First-principles data

At the HSE06 level, SrCaMn2O6 (Pmn21) shows a formation energy of -2.26 eV/atom.
At the r2SCAN level, AlLa3Te6 (Cmc21, #36) shows a shear modulus of 17 GPa and a Young's modulus of 45 GPa.
According to r2SCAN, Ta3GaAg3KO12 (R-3m, #166) has a net magnetic moment of 0.10 μB/atom.
According to PBEsol, Ti2Hf3N6 (R-3m, #166) has a calculated band gap of 0.00 eV.
According to r2SCAN+rVV10, the (101) face of SnCd14Te16 (I-42m, #121) has a surface energy of 0.35 J/m2.
At the r2SCAN+rVV10 level, AlLiCs2As2 (P-4m2, #115) shows a volume of 27.7 Å³/atom.
At the r2SCAN level, Cu47PdGe6 (P1, #1) shows a shear modulus of 41 GPa and a Young's modulus of 113 GPa.
According to r2SCAN, the (100) face of GaInN2 (Pmc21, #26) has a surface energy of 1.63 J/m2.